Relaxed structures from a DFT study of interstitial O near the interface of SiO2 on Si0.5Ge0.5(001) strained to Si

They can include metastable forms and reference structures, such as a clean host or a free molecule. Learned potentials proposed many of the starting structures, and made any amorphous part.

A periodic cell (Ge44H6O70Si89), relaxed in r2SCAN:
209
Lattice="10.8886 0 0 0 10.8886 0 0.5626 0.159 30.5215" pbc="T T T"
O 2.869 8.166 0.12
O 8.388 2.67 0.256
Si 4.428 4.165 0.643
Si 1.693 7.098 0.581
Si 3.944 9.326 0.609
Si 1.318 1.267 0.723
Si 9.145 9.112 0.74
Si 7.293 1.548 0.772
Si 9.449 3.791 0.844
Si 7.51 7.352 0.753
Si 2.805 5.402 1.855
Ge 5.625 8.229 1.931
Si 8.314 5.5 1.998
Ge 0.145 8.24 1.96
Si 2.814 10.879 1.991
Ge 5.737 2.806 2.058
Si 8.287 10.821 2.119
Ge 0.109 2.65 2.19
Ge 4.226 1.387 3.348
Ge 4.211 6.761 3.298
Si 1.548 4.093 3.394
Ge 9.724 6.792 3.42
Si 1.5 9.552 3.425
Si 7.034 4.156 3.482
Si 6.885 9.547 3.477
Ge 9.63 1.261 3.56
Si 2.88 8.167 4.734
Si 2.898 2.762 4.78
Ge 0.179 5.396 4.846
Ge 5.553 5.42 4.827
Si 8.312 8.182 4.785
Si 8.329 2.753 4.858
Ge 0.153 10.8 4.928
Ge 5.534 10.891 4.859
Ge 1.563 1.377 6.209
Ge 6.967 1.376 6.242
Si 4.2 4.066 6.244
Si 9.677 4.057 6.247
Ge 1.575 6.809 6.211
Ge 6.98 6.804 6.202
Si 4.161 9.499 6.205
Si 9.616 9.469 6.268
Ge 0.171 2.729 7.648
Si 2.867 5.408 7.64
Si 8.3 5.385 7.602
Ge 0.149 8.15 7.642
Ge 5.585 8.191 7.604
Si 2.844 10.842 7.61
Si 8.289 10.843 7.639
Ge 5.59 2.741 7.662
Ge 4.189 1.315 9.021
Ge 9.65 1.329 9.038
Si 1.543 4.063 9.05
Ge 9.637 6.739 9.019
Ge 4.218 6.796 9.037
Si 1.513 9.526 9.028
Si 6.948 9.506 9.037
Si 7.001 4.064 9.051
Si 2.887 2.716 10.428
Ge 11.002 5.348 10.445
Ge 5.611 5.393 10.44
Si 8.295 8.138 10.392
Si 2.867 8.209 10.414
Ge 5.546 10.812 10.449
Si 8.328 2.711 10.46
Ge 11.02 10.827 10.466
Ge 1.564 1.334 11.844
Ge 6.952 1.309 11.825
Si 4.234 4.042 11.824
Ge 1.524 6.792 11.759
Si 9.593 9.459 11.805
Si 9.661 4.018 11.904
Ge 7.004 6.771 11.86
Si 4.16 9.512 11.896
Si 2.881 5.428 13.13
Ge 5.566 8.141 13.237
Ge 10.991 8.126 13.171
Si 8.225 10.74 13.207
Ge 5.599 2.702 13.258
Ge 11.094 2.69 13.29
Si 8.313 5.364 13.292
Si 2.851 10.876 13.332
Ge 9.624 1.197 14.531
Si 1.646 4.124 14.589
Ge 4.207 6.717 14.628
Si 1.436 9.448 14.59
Si 6.978 4.026 14.69
Ge 9.686 6.751 14.666
Si 6.89 9.444 14.691
Ge 4.211 1.4 14.772
Si 2.796 8.126 15.939
Si 8.378 2.613 15.964
Ge 11.159 5.392 16.038
Si 8.229 8.032 16.034
Si 10.919 10.705 15.961
Si 3.293 3.238 16.062
Ge 5.303 5.071 16.086
Ge 5.572 10.84 16.154
O 1.078 0.887 16.658
Si 10.122 3.614 17.19
Si 3.853 9.643 17.327
Si 7.229 1.153 17.4
Si 1.783 6.62 17.402
Si 9.292 9.665 17.4
O 2.497 2.842 17.518
Ge 6.923 6.607 17.571
Si 0.989 2.141 17.679
H 2.86 10.621 17.834
O 8.299 10.889 17.913
O 3.039 5.718 17.985
O 6.35 8.196 18.238
H 9.675 4.029 18.533
O 6.605 2.032 18.637
O 1.004 7.27 18.679
O 9.833 8.936 18.768
O 5.033 4.235 18.853
Si 5.089 8.771 19.036
O 0.612 1.498 19.13
Si 3.534 4.848 19.318
Si 6.244 3.344 19.511
O 9.554 6.347 19.468
Si 10.538 7.65 19.467
O 7.587 4.257 19.681
Si 8.005 5.845 19.688
O 5.53 10.085 19.894
O 4.618 7.621 20.12
Si 10.977 1.274 20.644
O 9.357 1.149 20.893
O 5.723 2.87 20.953
O 10.97 8.107 20.957
O 7.731 6.335 21.228
O 0.709 10.743 21.16
O 0.581 2.569 21.452
Si 5.553 10.415 21.472
Si 4.542 7.632 21.747
O 4.525 0.702 21.842
O 3.176 2.909 21.76
O 7.048 10.892 21.819
Si 10.932 9.442 21.876
Si 4.636 2.3 22
Si 8.602 0.299 22.074
O 1.511 4.948 22.105
O 3.015 7.253 22.12
O 9.375 9.771 22.193
Si 1.705 3.332 22.304
O 5.038 9.091 22.262
O 5.498 6.541 22.446
Si 7.034 6.1 22.678
Si 2.311 6.062 22.962
O 7.084 4.545 23.153
O 0.827 9.161 23.256
O 8.707 1.089 23.48
O 5.204 2.654 23.465
O 3.481 5.231 23.709
O 1.467 2.855 23.823
O 7.692 7.002 23.854
O 1.361 6.719 24.082
Si 6.289 3.592 24.206
H 2.003 3.251 24.519
Si 0.668 8.121 24.483
O 10.007 7.817 24.728
Si 8.146 1.261 24.982
O 7.274 2.628 25.044
O 5.478 4.548 25.234
Si 3.988 5.168 25.23
Si 8.584 7.256 25.186
O 7.251 10.841 25.398
O 1.326 8.731 25.808
O 2.88 4.196 25.917
O 4.029 6.65 25.855
O 9.418 1.452 25.964
O 8.75 5.85 25.991
O 7.954 8.388 26.164
O 5.45 8.898 26.221
Si 6.91 9.604 26.406
H 2.837 10.679 26.374
O 0.814 2.716 26.708
Si 4.556 7.735 26.936
Si 2.153 9.518 26.952
Si 10.193 2.26 27.126
Si 2.093 3.576 27.185
O 9.371 3.63 27.442
Si 8.988 5.211 27.463
O 3.261 8.479 27.565
O 3.143 2.607 27.931
O 5.282 4.195 27.938
O 6.965 10.22 27.909
O 5.421 6.888 28.029
O 1.673 4.808 28.127
O 1.12 10.026 28.09
O 10.209 6.041 28.17
O 5.438 1.488 28.252
O 7.614 5.383 28.296
O 10.333 1.218 28.367
Si 4.614 2.842 28.555
Si 6.035 5.491 28.593
Si 6.197 0.254 28.994
Si 0.593 5.559 29.061
Si 11.014 10.814 29.088
O 9.917 9.773 29.687
O 1.392 6.764 29.785
H 7.782 7.274 29.843
O 5.126 10.222 29.798
O 7.273 0.921 29.988
O 4.497 3.129 30.143
O 10.912 4.492 30.121
O 5.784 5.413 30.202
H 2.472 2.328 30.259
O 0.92 0.399 30.407

A periodic cell (Ge44H6O70Si89), relaxed in r2SCAN:
209
Lattice="10.8886 0 0 0 10.8886 0 0.5626 0.159 30.5215" pbc="T T T"
O 2.875 8.152 0.139
O 8.396 2.663 0.253
Si 1.702 7.085 0.601
Si 3.945 9.315 0.626
Si 1.313 1.222 0.729
Si 4.395 4.166 0.666
Si 7.499 7.331 0.737
Si 9.126 9.097 0.715
Si 7.288 1.553 0.769
Si 9.472 3.767 0.842
Si 2.788 5.392 1.884
Ge 0.123 8.221 1.945
Ge 5.62 8.201 1.93
Ge 5.715 2.785 2.049
Si 8.311 5.476 1.976
Si 2.806 10.85 2.007
Si 8.267 10.8 2.1
Ge 0.108 2.614 2.193
Ge 4.216 1.36 3.347
Ge 4.201 6.74 3.304
Si 1.529 4.064 3.399
Ge 9.707 6.768 3.408
Si 1.478 9.519 3.423
Ge 9.614 1.225 3.548
Si 7.021 4.131 3.462
Si 6.873 9.524 3.467
Si 2.855 8.131 4.732
Si 2.874 2.723 4.77
Si 8.303 2.716 4.838
Ge 0.147 5.361 4.839
Ge 5.53 5.376 4.814
Si 8.288 8.149 4.773
Ge 0.123 10.758 4.92
Ge 5.514 10.852 4.853
Ge 1.535 1.336 6.191
Ge 6.945 1.339 6.23
Si 4.169 4.02 6.23
Si 9.642 4.015 6.233
Ge 1.548 6.767 6.203
Ge 6.947 6.763 6.179
Si 4.136 9.459 6.196
Si 9.589 9.428 6.259
Ge 5.548 2.69 7.645
Ge 11.022 2.676 7.626
Si 2.827 5.349 7.626
Si 8.251 5.34 7.575
Ge 5.546 8.13 7.589
Ge 11.003 8.102 7.628
Si 2.807 10.793 7.59
Si 8.255 10.796 7.627
Ge 4.153 1.252 9.001
Ge 9.617 1.28 9.025
Si 1.492 4.006 9.036
Si 6.946 4.024 9.024
Ge 4.172 6.731 9.021
Ge 9.585 6.69 8.986
Si 6.918 9.438 9.012
Si 1.478 9.477 9.01
Si 2.846 2.653 10.399
Si 8.261 2.66 10.414
Ge 5.572 5.349 10.439
Ge 10.912 5.281 10.41
Si 2.802 8.127 10.389
Si 8.269 8.086 10.383
Ge 5.493 10.712 10.411
Ge 10.982 10.767 10.452
Ge 6.915 1.21 11.747
Ge 1.405 6.736 11.718
Ge 1.527 1.272 11.82
Si 4.182 3.978 11.793
Si 9.571 9.394 11.811
Si 9.55 3.974 11.878
Ge 6.974 6.734 11.861
Si 4.126 9.392 11.861
Si 2.767 5.364 13.041
Ge 5.555 2.573 13.165
Ge 10.99 2.633 13.203
Ge 10.91 8.034 13.226
Si 8.187 10.684 13.174
Si 8.233 5.324 13.331
Ge 5.543 8.074 13.271
Si 2.801 10.735 13.26
Ge 9.598 1.132 14.492
Si 1.485 4.077 14.482
Ge 4.115 6.591 14.54
Ge 4.159 1.238 14.646
Si 6.896 3.883 14.639
Si 1.438 9.336 14.594
Si 6.861 9.454 14.71
Ge 9.584 6.697 14.796
Ge 4.915 4.612 15.73
Si 3.098 3.018 15.788
Si 8.412 2.604 15.916
Si 2.884 8.077 15.947
Si 10.959 10.68 15.91
Ge 11.183 5.381 16.09
Si 8.203 8.156 16.144
Ge 5.611 10.91 16.165
O 1.138 0.839 16.583
Si 10.145 3.573 17.181
O 2.499 2.788 17.349
Si 4.045 9.551 17.337
Si 7.312 1.234 17.425
Si 1.88 6.606 17.438
Si 9.385 9.763 17.399
Si 1.021 2.093 17.607
Si 4.65 5.36 17.873
O 5.489 6.723 17.857
H 3.037 10.469 17.94
O 8.367 10.956 17.944
O 3.062 5.686 18.114
Ge 7.114 7.503 18.215
H 9.68 3.935 18.536
O 6.837 2.195 18.67
O 1.139 7.376 18.663
O 9.92 9 18.759
O 5.175 4.296 18.973
O 0.678 1.438 19.06
Si 5.391 8.847 19.081
Si 6.48 3.524 19.529
Si 10.719 7.787 19.496
O 7.739 4.565 19.59
O 9.777 6.461 19.613
Si 8.204 6.108 19.863
O 5.676 10.264 19.856
O 4.844 7.809 20.24
Si 11.142 1.447 20.623
O 11.19 8.334 20.942
O 9.534 1.398 20.965
O 6.078 3.066 21.015
O 0.849 2.826 21.188
O 0.862 10.967 21.274
O 7.973 6.419 21.441
Si 5.691 10.652 21.423
O 3.446 3.256 21.51
O 7.183 0.262 21.749
O 4.652 0.955 21.71
Si 4.829 2.546 21.901
O 1.752 5.205 21.941
Si 4.743 7.877 21.851
Si 11.056 9.635 21.898
Si 8.733 0.491 22.07
Si 1.956 3.582 22.076
O 9.474 9.939 22.107
O 3.213 7.516 22.227
O 5.219 9.366 22.299
O 5.685 6.79 22.581
Si 7.183 6.253 22.842
Si 2.464 6.268 22.933
O 7.17 4.702 23.319
O 0.839 9.319 23.323
O 5.244 2.836 23.433
O 8.793 1.174 23.533
O 1.708 3.011 23.563
O 3.578 5.393 23.719
O 1.417 6.848 24.009
O 7.857 7.159 23.994
H 2.18 3.378 24.318
Si 6.323 3.695 24.269
Si 0.782 8.241 24.521
Si 8.152 1.299 25.009
O 10.165 7.919 24.95
O 7.263 2.657 25.073
O 5.486 4.607 25.316
Si 4 5.237 25.26
Si 8.722 7.36 25.342
O 7.265 10.861 25.382
O 1.574 8.832 25.779
O 2.865 4.229 25.851
O 9.384 1.466 26.039
O 3.996 6.681 25.961
O 8.821 5.919 26.091
O 5.525 8.868 26.201
O 8.063 8.483 26.307
Si 6.943 9.645 26.426
H 2.935 10.819 26.54
O 0.807 2.72 26.633
Si 4.608 7.77 26.989
Si 2.264 9.606 27.015
Si 2.066 3.607 27.113
Si 10.213 2.278 27.154
O 9.424 3.66 27.496
Si 9.003 5.23 27.546
O 3.37 8.581 27.649
O 3.105 2.66 27.901
O 6.922 10.29 27.91
O 5.241 4.232 27.97
O 1.608 4.84 28.037
O 5.472 6.92 28.078
O 1.134 10.016 28.101
O 5.373 1.521 28.286
O 7.602 5.339 28.335
O 10.17 6.074 28.314
O 10.402 1.246 28.396
Si 4.555 2.882 28.568
Si 6.03 5.5 28.634
Si 6.155 0.295 29.011
Si 0.608 5.546 29.086
Si 11.024 10.802 29.099
O 9.9 9.767 29.661
O 1.448 6.729 29.789
H 7.753 7.267 29.83
O 5.116 10.242 29.828
O 7.255 0.959 29.976
O 10.992 4.44 30.143
H 2.448 2.245 30.223
O 4.411 3.168 30.153
O 5.772 5.413 30.241
O 0.904 0.33 30.454

A periodic cell (Ge44H6O70Si89), relaxed in r2SCAN:
209
Lattice="10.8886 0 0 0 10.8886 0 0.5626 0.159 30.5215" pbc="T T T"
O 2.871 8.158 0.144
O 8.385 2.662 0.266
Si 1.706 7.076 0.593
Si 3.938 9.327 0.626
Si 1.299 1.264 0.707
Si 4.431 4.133 0.657
Si 7.296 1.53 0.776
Si 7.506 7.344 0.77
Si 9.152 9.092 0.767
Si 9.441 3.772 0.888
Si 2.815 5.388 1.869
Ge 5.625 8.235 1.945
Si 8.309 5.498 2.019
Ge 0.156 8.225 1.972
Si 2.798 10.886 1.992
Ge 5.744 2.791 2.072
Si 8.296 10.817 2.131
Ge 0.097 2.621 2.217
Ge 4.209 6.768 3.309
Ge 4.213 1.396 3.354
Si 1.542 4.09 3.399
Ge 9.719 6.801 3.437
Si 1.496 9.561 3.434
Si 7.026 4.163 3.497
Si 6.884 9.559 3.487
Ge 9.616 1.258 3.593
Si 2.886 8.188 4.743
Si 2.903 2.784 4.793
Ge 5.557 5.443 4.842
Si 8.318 8.209 4.8
Ge 5.537 0.028 4.861
Si 8.33 2.776 4.876
Ge 0.186 5.413 4.852
Ge 0.159 10.812 4.948
Ge 1.565 1.408 6.221
Ge 1.576 6.838 6.22
Ge 6.981 6.839 6.214
Si 4.167 9.534 6.207
Ge 6.962 1.411 6.254
Si 4.2 4.1 6.26
Si 9.681 4.089 6.257
Si 9.617 9.499 6.291
Si 8.315 5.434 7.608
Ge 5.595 8.245 7.61
Si 2.862 10.885 7.615
Ge 0.182 2.775 7.658
Ge 5.601 2.79 7.676
Si 2.875 5.454 7.656
Ge 0.162 8.19 7.657
Si 8.294 10.895 7.653
Ge 4.196 1.37 9.03
Ge 9.645 6.79 9.033
Ge 4.22 6.868 9.042
Si 1.53 9.579 9.033
Ge 9.654 1.393 9.05
Si 1.548 4.114 9.067
Si 7.013 4.128 9.056
Si 6.951 9.567 9.05
Si 2.903 2.776 10.44
Ge 5.634 5.486 10.429
Si 8.314 8.213 10.396
Si 2.877 8.278 10.437
Si 8.35 2.8 10.472
Ge 11.018 5.415 10.464
Ge 5.556 10.885 10.467
Ge 11.048 10.897 10.458
Ge 6.966 1.406 11.82
Si 4.248 4.149 11.796
Ge 1.526 6.869 11.787
Si 9.631 9.535 11.795
Ge 1.575 1.397 11.859
Si 9.677 4.108 11.94
Ge 7.02 6.861 11.867
Si 4.164 9.597 11.92
Si 2.904 5.508 13.139
Ge 5.626 2.849 13.22
Ge 5.593 8.24 13.246
Ge 10.993 8.206 13.205
Si 8.29 10.857 13.166
Ge 0.245 2.779 13.308
Si 8.342 5.493 13.32
Si 2.839 10.943 13.372
Ge 9.668 1.287 14.544
Si 1.675 4.221 14.621
Ge 4.221 6.816 14.625
Si 6.964 9.582 14.626
Ge 4.195 1.589 14.692
Si 7.002 4.149 14.685
Si 1.431 9.486 14.663
Ge 9.696 6.871 14.756
Ge 5.669 0.2 15.943
Si 8.456 2.774 15.931
Si 2.827 8.169 16.01
Si 10.929 10.796 16.022
Si 3.302 3.348 16.126
Ge 5.366 5.229 16.089
Ge 0.318 5.478 16.084
Si 8.251 8.245 16.092
O 1.138 0.955 16.667
Si 4.058 9.822 17.07
Si 10.178 3.7 17.244
Si 7.207 1.402 17.306
Si 9.245 9.901 17.5
O 2.526 2.887 17.551
Si 1.738 6.701 17.561
Ge 6.866 6.95 17.581
Si 1.03 2.184 17.724
O 8.222 0.245 17.927
H 3.204 10.675 17.942
O 6.451 2.384 18.393
Si 5.387 8.61 18.422
O 0.723 7.571 18.478
H 9.695 4.14 18.571
O 2.638 5.758 18.597
O 5 4.666 18.939
O 9.642 9.19 18.937
O 0.616 1.465 19.138
O 4.399 7.474 19.054
Si 6.179 3.619 19.411
Si 4.061 5.93 19.383
Si 10.409 7.863 19.496
O 5.904 9.715 19.531
O 7.548 4.483 19.601
O 9.41 6.58 19.613
Si 7.853 6.093 19.718
Si 10.966 1.264 20.659
O 5.699 2.947 20.778
O 9.345 1.065 20.868
O 11.079 8.183 20.931
O 4.286 6.036 20.985
Si 5.622 10.159 21.064
O 4.668 0.57 21.322
O 7.388 6.459 21.257
O 0.746 10.793 21.271
O 0.535 2.599 21.425
O 3.174 2.759 21.569
Si 4.665 2.155 21.726
O 4.903 8.833 21.68
O 7.059 10.603 21.658
Si 10.991 9.453 21.933
Si 8.564 0.164 22.001
O 1.598 4.918 22.015
Si 4.44 7.317 22.019
Si 1.763 3.286 22.207
O 9.414 9.696 22.202
O 2.907 7.384 22.536
Si 6.999 6.133 22.815
O 6.963 4.529 23.114
Si 2.182 6.019 23.055
O 5.54 6.788 23.085
O 5.234 2.44 23.224
O 0.817 9.109 23.327
O 8.564 0.971 23.398
O 1.577 2.803 23.732
O 3.364 5.183 23.771
O 7.997 6.881 23.84
Si 6.196 3.445 24.068
O 1.073 6.56 24.096
H 2.087 3.197 24.447
Si 0.667 8.07 24.554
Si 8.082 1.171 24.922
O 7.193 2.524 24.943
O 10.038 7.975 25.04
O 5.35 4.298 25.153
Si 3.942 5.06 25.261
Si 8.651 7.219 25.279
O 7.228 10.746 25.401
O 1.556 8.608 25.769
O 9.374 1.428 25.872
O 2.815 4.113 25.939
O 4.067 6.511 25.939
O 8.815 5.797 26.048
O 7.833 8.264 26.209
O 5.379 8.856 26.24
Si 6.854 9.533 26.424
H 2.919 10.605 26.509
O 0.798 2.604 26.706
Si 4.564 7.649 26.981
Si 2.213 9.418 27.002
Si 10.158 2.17 27.077
Si 2.057 3.478 27.208
O 9.38 3.55 27.453
Si 9.01 5.132 27.509
O 3.278 8.363 27.662
O 5.256 4.179 27.942
O 6.932 10.172 27.919
O 3.137 2.538 27.953
O 5.489 6.859 28.063
O 1.08 9.898 28.056
O 1.643 4.705 28.159
O 10.209 5.97 28.239
O 10.27 1.088 28.286
O 5.459 1.476 28.253
O 7.628 5.287 28.328
Si 4.608 2.813 28.56
Si 6.053 5.442 28.616
Si 6.194 0.233 29.002
Si 11.009 10.744 29.048
Si 0.61 5.5 29.105
O 9.929 9.73 29.713
O 1.43 6.715 29.79
O 5.109 10.228 29.815
H 7.783 7.264 29.858
O 7.28 0.892 29.995
O 4.503 3.099 30.15
O 10.948 4.463 30.199
O 5.798 5.373 30.222
O 0.959 0.412 30.308
H 2.459 2.387 30.309

A periodic cell (Ge44H6O70Si89, charge +2), relaxed in r2SCAN:
209
Lattice="10.8886 0 0 0 10.8886 0 0.5626 0.159 30.5215" pbc="T T T"
O 2.866 8.164 0.135
O 8.386 2.675 0.257
Si 4.408 4.148 0.635
Si 1.694 7.09 0.583
Si 3.937 9.325 0.618
Si 1.306 1.26 0.704
Si 7.496 7.349 0.742
Si 9.135 9.106 0.724
Si 7.289 1.554 0.77
Si 9.455 3.784 0.849
Si 2.795 5.393 1.857
Ge 0.132 8.235 1.95
Ge 5.617 8.225 1.933
Si 8.304 5.5 1.988
Si 2.799 10.881 1.988
Ge 5.723 2.802 2.056
Si 8.277 10.817 2.108
Ge 0.098 2.63 2.193
Ge 4.207 1.389 3.345
Ge 4.194 6.759 3.291
Si 1.529 4.088 3.389
Ge 9.705 6.798 3.415
Si 1.479 9.555 3.416
Si 7.016 4.164 3.471
Si 6.871 9.551 3.47
Ge 9.608 1.256 3.558
Si 2.861 8.169 4.723
Si 2.879 2.766 4.777
Si 8.308 2.758 4.846
Ge 0.157 5.396 4.837
Ge 5.531 5.425 4.821
Si 8.294 8.191 4.782
Ge 0.13 10.798 4.924
Ge 5.516 10.892 4.853
Ge 1.533 1.384 6.201
Ge 6.944 1.387 6.232
Si 4.175 4.075 6.239
Si 9.648 4.065 6.239
Ge 1.552 6.815 6.199
Ge 6.948 6.82 6.194
Si 4.134 9.505 6.195
Si 9.592 9.48 6.268
Ge 0.14 2.737 7.642
Si 2.837 5.415 7.634
Si 8.264 5.399 7.583
Ge 5.553 8.204 7.605
Ge 11.017 8.158 7.631
Si 2.814 10.848 7.596
Si 8.261 10.859 7.636
Ge 5.567 2.753 7.653
Ge 4.158 1.326 8.999
Ge 9.618 1.348 9.045
Si 1.506 4.074 9.044
Si 6.967 4.085 9.039
Ge 4.178 6.806 9.038
Ge 9.598 6.755 8.992
Si 1.487 9.537 9.019
Si 6.915 9.53 9.032
Si 2.86 2.722 10.409
Ge 5.581 5.408 10.443
Ge 10.943 5.36 10.422
Si 2.823 8.216 10.415
Si 8.269 8.161 10.37
Ge 5.507 10.839 10.445
Si 8.291 2.749 10.456
Ge 10.997 10.837 10.462
Ge 1.429 6.819 11.741
Ge 1.537 1.356 11.836
Ge 6.906 1.358 11.814
Si 4.179 4.061 11.811
Ge 6.985 6.8 11.845
Si 9.55 9.483 11.792
Si 9.612 4.054 11.912
Si 4.127 9.526 11.881
Si 2.779 5.43 13.078
Ge 10.898 8.131 13.192
Ge 5.56 8.177 13.219
Si 8.198 10.796 13.174
Ge 5.545 2.743 13.288
Ge 11.055 2.715 13.268
Si 8.278 5.423 13.317
Si 2.804 10.861 13.319
Ge 9.613 1.216 14.51
Ge 4.143 6.73 14.511
Si 1.575 4.14 14.586
Si 1.377 9.445 14.569
Si 6.988 4.051 14.716
Si 6.89 9.504 14.66
Ge 4.132 1.403 14.768
Ge 9.637 6.768 14.774
Si 8.431 2.673 15.946
Ge 5.07 4.945 15.869
Si 2.741 8.081 15.873
Si 10.928 10.752 15.95
Si 3.168 3.188 16.062
Ge 11.15 5.398 16.12
Si 8.223 8.195 16.087
Ge 5.641 10.909 16.157
O 1.109 0.941 16.591
Si 3.749 9.661 17.193
Si 10.12 3.62 17.279
Si 7.286 1.301 17.406
O 2.459 2.851 17.534
O 5.471 6.211 17.526
Si 1.764 6.672 17.466
Si 9.34 9.82 17.456
Si 0.976 2.119 17.703
H 2.904 10.631 17.926
O 8.332 0.148 17.957
Ge 6.976 7.364 17.983
O 2.947 5.818 18.236
Si 5.59 9.296 18.367
O 6.664 2.259 18.569
H 9.617 4.014 18.611
O 0.977 7.487 18.623
Si 4.462 5.761 18.776
O 9.783 9.07 18.852
O 0.61 1.346 19.082
O 4.914 4.244 19.081
Si 6.289 3.494 19.54
O 7.498 4.603 19.539
O 9.589 6.481 19.485
Si 10.562 7.798 19.51
O 5.828 10.386 19.527
Si 8.046 6.108 19.841
O 4.763 6.78 19.998
Si 11.069 1.229 20.647
O 9.457 1.112 20.925
O 5.995 2.892 20.988
O 11.038 8.168 20.996
Si 5.71 10.388 21.159
O 0.842 10.745 21.221
O 0.751 2.562 21.317
O 7.877 6.405 21.413
Si 4.618 7.4 21.521
O 5.06 8.95 21.51
O 3.377 2.901 21.567
O 4.745 0.674 21.67
O 7.204 10.632 21.668
Si 4.814 2.277 21.924
O 1.694 4.9 21.952
O 3.087 7.194 21.969
Si 11.069 9.468 21.977
Si 8.671 0.258 22.089
Si 1.906 3.29 22.166
O 9.535 9.81 22.352
O 5.584 6.604 22.517
Si 7.097 6.134 22.828
Si 2.391 6.031 22.875
O 7.122 4.566 23.233
O 0.979 9.14 23.326
O 8.556 1.129 23.431
O 5.279 2.61 23.426
O 1.707 2.772 23.673
O 3.556 5.248 23.669
O 1.393 6.661 23.958
O 7.7 7.049 23.997
Si 6.304 3.57 24.241
H 2.152 3.199 24.414
Si 0.752 8.043 24.501
O 10.083 7.767 24.729
Si 8.13 1.251 24.99
O 7.262 2.616 25.112
O 5.456 4.505 25.246
Si 3.988 5.17 25.222
Si 8.668 7.269 25.285
O 7.28 10.814 25.413
O 9.453 1.442 25.897
O 2.848 4.208 25.86
O 4.042 6.642 25.86
O 1.424 8.55 25.856
O 8.796 5.842 26.045
O 5.549 8.829 26.193
O 8.093 8.426 26.262
H 2.801 10.625 26.318
Si 6.971 9.585 26.443
O 0.827 2.696 26.645
Si 4.619 7.712 26.936
Si 2.194 9.455 26.961
Si 10.219 2.228 27.087
Si 2.09 3.567 27.142
O 9.403 3.591 27.444
Si 9.012 5.168 27.506
O 3.363 8.498 27.589
O 3.147 2.605 27.883
O 5.287 4.179 27.937
O 6.963 10.214 27.935
O 5.478 6.858 28.023
O 1.665 4.784 28.101
O 1.141 9.953 28.084
O 10.21 6.012 28.225
O 10.365 1.166 28.308
O 5.423 1.474 28.251
O 7.635 5.316 28.332
Si 4.603 2.832 28.542
Si 6.054 5.457 28.604
Si 6.187 0.255 29.006
Si 0.618 5.53 29.074
Si 11.034 10.774 29.059
O 9.922 9.757 29.674
O 1.425 6.741 29.778
H 7.756 7.27 29.835
O 5.123 10.227 29.818
O 7.264 0.934 29.99
O 4.467 3.122 30.131
O 10.963 4.466 30.153
O 5.778 5.395 30.21
H 2.447 2.34 30.252
O 0.934 0.378 30.378
